CsCd$_{4}$N$_{2}$As [P4/mmm, tetragonal] by r2SCAN -> theoretical band gap 0.00 eV
ordered RbPt$_{2}$Se$_{0.5}$S$_{2.5}$ [Cm, monoclinic] by r²SCANh -> theoretical smallest direct gap 2.050 eV
InAl$_{5}$NAs$_{5}$ [P3m1, trigonal] by SevenNet-0 (machine-learned potential) -> lowest optical phonon at the zone centre (negative if imaginary) -156.9 cm⁻¹
Sn4SbAs2 [Fmm2] by PBEsol -> density of states within about 0.4 eV of the Fermi level 0.362 states/eV per atom
Ti$_{6}$Co$_{5}$Ir [Immm, orthorhombic], +1% uniaxial strain along [010] by r2SCAN -> net magnetic moment 0.45 μB/atom
Mg$_{3}$RuPd$_{2}$InPb$_{2}$ [Amm2, orthorhombic] by PET-MAD-S 1.6 (machine-learned potential) -> volume 19.3 Å³/atom
TaW$_{7}$ [C2/m, monoclinic] by PET-MAD-S 1.6 (machine-learned potential) -> bulk modulus 222 GPa
Fe2Pt2MnNi2 [C2/m] by PBEsol+DMFT -> largest lasting moment of a d shell in the paramagnet 3.471 μB, largest instantaneous moment of a d shell 3.655 μB
Ti$_{2}$Cu$_{3}$ [P4/nmm, tetragonal], +2.25% shear strain between [100] and [001] by HSE06 -> theoretical band gap 0.00 eV
Pb5S2SeTe2 [C2/m] by PET-OMat-S (machine-learned potential) -> formation energy -0.48 eV/atom
WMo$_{2}$TiSe$_{8}$ [P3m1, trigonal], +1.2% uniaxial strain along [11-20] by r²SCAN+D3(BJ) -> density of states within about 0.4 eV of the Fermi level 0.151 states/eV per atom, energy relative to the unstrained cell 1.437 meV/atom, uniaxial stress, positive in tension 1.825 GPa
ordered PdGe$_{0.5}$Si$_{0.5}$ [P2$_{1}$, monoclinic] by r2SCAN -> volume 15.6 Å³/atom
NaLiZnO$_{2}$ [P3m1, trigonal], -2.4% uniaxial strain along [0001] by MACE-MPA-0 (machine-learned potential) -> energy relative to the unstrained cell 2.187 meV/atom, uniaxial stress, positive in tension -2.578 GPa
wolframite-type MgWO$_{4}$ [P2/c, monoclinic], +0.5% biaxial strain in the (001) plane by r2SCAN -> mean electron effective mass 2.23 m_e
ordered BeZnS$_{1.5}$Se$_{0.5}$ [P3m1, trigonal] by PET-MAD-S 1.6 (machine-learned potential) -> volume 17.7 Å³/atom
Na$_{2}$LiRhH$_{6}$ [P$\bar{3}$m1, trigonal] by MACE-MPA-0 (machine-learned potential) (remark: without LO-TO splitting) -> highest zone-center phonon frequency 1842 cm-1